First-principles data

We ran r2SCAN, harmonic on TaCsTeO6 (P4_122) (element: Cs) and found that its 1D u_rms(Cs) at 298 K (r2SCAN) is 0.141 Å.